Computed values

Q: What does HISS give for an O dangling bond (backed by two Al) with F in place of the O near the interface of amorphous Al2O3 on monolayer MoS2 (2.1 Å into the a-Al2O3 from interface 2) (remark: one site in one model; not checked against measurements)?
A: The passivation reaction energy (negative if exothermic) exchanging atoms with F2 molecules and O2 molecules (Fermi level at mid-gap of monolayer MoS2) is -3.30 eV.